First-principles data

When ordered ZnS0.5Te0.5 (P3m1) is calculated with Stillinger-Weber (force field), the lowest optical phonon at the zone centre (negative if imaginary) is 35.02 cm⁻¹. We ran HISS on scandium indium gallium nitride (Sc3InGa2N6) (P3m1) (at the lattice parameters of Sc3InAl2N6) and found that its theoretical band gap is 2.2 eV. When Ga3AlN3Sb (R3m) is calculated with PBEsol (remark: doubtful), the density of states within about 0.2 eV of the Fermi level is 0.167 states/eV per atom. When ordered Ga0.625Al0.375Sb0.5As0.5 (Amm2) (+1.5% axial strain in the [100] direction) is calculated with LDA (remark: doubtful: the gap is so narrow that the bands may be crossed or inverted), the theoretical band gap is 0.1 eV. We ran PBEsol0 on ordered In0.6Al0.4P0.4Sb0.6 (R3m) (+1.5% equibiaxial strain in (0001)) and found that its volume is 29 Å³ per atom. We ran LDA on Mg2Pt3As (R-3m) (on the lattice of Mg2Ni3As) and found that its density of states within about 0.2 eV of the Fermi level is 0.290 states/eV per atom. We ran r2SCAN on intermetallic ZrIn2Ga (I4/mmm) and found that its resistivity at 300 K is 11 μΩ cm. When ordered Hf0.5Ti0.5Ru (Fm-3m) (under biaxial strain of +2.4% in the (001) plane, other dimensions fixed) is calculated with r2SCAN, the lowest optical phonon at the zone centre (negative if imaginary) is 160.4 cm⁻¹. When intermetallic Y2CuGa (P4/mmm) is calculated with PBEsol+SOC, the density of states within about 0.2 eV of the Fermi level is 0.743 states/eV per atom and the mean Fermi velocity is 3.288 10⁵ m/s. We ran HISS on CsRbGeBr2Cl2 (I4mm) and found that its volume is 36 Å³ per atom. When ordered GaP0.5Sb0.5 (R3m) (under biaxial strain of +2.4% in the (0001) plane, other dimensions fixed) is calculated with LDA, the energy relative to the unstrained cell is 13.20 meV/atom and the mean in-plane stress, positive in tension is 3.473 GPa. When SrPt2B2C (I4/mmm) is calculated with HSE06 (remark: doubtful: it includes the strain energy of another functional's geometry), the formation energy is -0.5 eV per atom.